ordered Ba0.75Sr0.25Te (Pm-3m, No. 221) | r2SCAN | harmonic mean of the directional hole effective masses 0.415 m₀
ScNiP (F-43m, No. 216) | PBEsol | frequency of the lowest Γ-point optical mode (negative values denote imaginary frequencies) 259.1 1/cm
Cu6InSn (Pmm2, No. 25) | PBE | mean density of states in a window of roughly ±0.2 eV centred on E_F 0.360 states/eV per atom
Mg4VN4 (P-43m, No. 215) | MACE-MPA-0 (machine-learned potential) | V/N 12.3 Å³ per atom
SbTaCl8 (P2, No. 3) | r2SCAN | harmonic mean of the directional hole effective masses 1.864 m₀
ordered Hf0.5Zr0.5GeO4 (Pmm2, No. 25) | HSE06@PBE | calculated band-gap energy 2.41 eV
BN (F-43m), +3% biaxial strain in the (111) plane, other dimensions held | B3LYP | calculated band-gap energy 6.40 eV; vs measured: unstrained BN (cubic, F-43m): band gap = 6.2 eV (indirect)
Y3Ni6Ga2 (Im-3m) | PBE | net magnetization 0.00 μB per atom
Li12Mn4SO11 (Amm2, No. 38) | MACE-MPA-0 (machine-learned potential) (remark: not the ground state) | V/N 11.2 Å³ per atom
Fe5Co2PtNi2 (P4/mmm, No. 123), at 6 GPa | LDA (VWN) | calculated band-gap energy 0.00 eV
Ga2AlAs3 (I-4m2), +2% biaxial strain in the (001) plane | PBEsol+D3(BJ) | V/N 22.8 Å³ per atom
YCd4PO4 (P4/mmm) | PBE | a-axis lattice constant 4.658 angstrom | c 7.803 angstrom | calculated density 6.215 g/cc | mean nearest-neighbour distance 2.344 angstrom | d_min(O–first shell) 2.237 angstrom | maximum first-shell O–neighbour separation r_max 2.330 angstrom
TaSiCSn (P3m1, No. 156) | WC | mean density of states in a window of roughly ±0.4 eV centred on E_F 0.714 states/eV per atom
ordered W0.5Mo0.5Te2, sheet, +1.2% biaxial strain in its plane | PBE | electron affinity χ 3.89 eV
ordered GeS0.5Se0.5 (P2_1/m, No. 11), -1.5% uniaxial strain along [010] | GLLB-SC | effective mass of electrons 0.28 m₀
TiSeTe, sheet | HSE06 | calculated band-gap energy 0.00 eV
Al2S3 (R-3c, No. 167), +3% biaxial strain in the (0001) plane, other dimensions held | SevenNet-l3i5 (machine-learned potential) | E_strain 21.56 meV atom⁻¹ | average in-plane normal stress (+ tensile, − compressive) 6.114 GPa
Pb3ZrSn2O9 (Pmm2, No. 25) | vdW-DF-cx | ΔE_f -1.97 eV per atom
Sr2RuSnO6 (I4/m, No. 87) | LDA (remark: not the ground state) | mean density of states in a window of roughly ±0.2 eV centred on E_F 0.493 states/eV per atom | spin polarisation in the vicinity of the Fermi level -96.78 % | maximum spin magnetic moment on a single atom 1.315 μB
PtAgAu2 (P2/m) | EAM (force field) | shear modulus (VRH average) 33.09 GPa | Hill-averaged Young's modulus 92.75 GPa | Hill-averaged Poisson ratio 0.401 | longitudinal wave velocity of the polycrystalline aggregate 3.358 km s⁻¹ | v_t (polycrystal) 1.363 km s⁻¹ | Debye temperature from elastic constants 181.4 K
AsSbSTe2 (R3m, No. 160), at 3 GPa | HSE06@PBE (remark: doubtful: the step to a band edge, which was taken from another method's bands, may not hold here) | calculated band-gap energy 0.19 eV
Bi2ScAlO6 (P4/mmm, No. 123), at 8 GPa | HSE06 | calculated direct band gap 2.228 eV
ordered Zr0.5Hf0.5O2 (P-4m2, No. 115), at 12 GPa | LDA | calculated direct band gap 4.277 eV
MnFe2Pt4Co5 (Pmmm, No. 47) | PBEsol | calculated density 13.89 g/cc | mean nearest-neighbour distance 2.541 angstrom | a-axis lattice constant 3.653 angstrom | lattice constant b 3.695 angstrom | c 11.00 angstrom | mean Co-site bond distance (CN = 12) 2.586 angstrom
SnSi2O6 (C222, No. 21) | HSE06@PBE | calculated band-gap energy 5.23 eV
V2W2CN3 (Pmm2, No. 25) | optB88-vdW | V/N 9.7 Å³ per atom
Ir3Co5 (Fmm2, No. 42) | PBEsol (remark: doubtful) | net magnetization 1.00 μB per atom
ilmenite-type MnSnO3 (R-3), +0.75% uniaxial strain along [1-100] | LDA | maximum spin magnetic moment on a single atom 4.723 μB
In4Ga2Se5S, sheet | PBE0@PBE (remark: doubtful) | electron affinity χ 3.63 eV
ordered YIn0.5Ga0.5S3 (P-6m2, No. 187) | LDA | V/N 22.7 Å³ per atom
ordered W0.5Mo0.5O3 (P4cc, No. 103), +0.5% biaxial strain in the (001) plane | PBEsol | relative change in the (001) interplanar spacing -0.156 %
vacancy-ordered double perovskite Rb2SnCl6 | PBEsol | shear modulus (VRH average) 7.03 GPa | Hill-averaged Young's modulus 17.88 GPa | elastic constant C11 19.97 GPa | elastic constant C12 9.63 GPa | elastic constant C44 8.64 GPa